- GeHfSi$_{2}$TiV (Pmmn): optB86b-vdW (remark: doubtful: it includes the strain energy of another functional's geometry) Ti$_{2}$VSi$_{2}$Ge–Hf$_{2}$VSi$_{2}$Ge mixing energy (Cmmm endmembers as reference) 8.913 meV/atom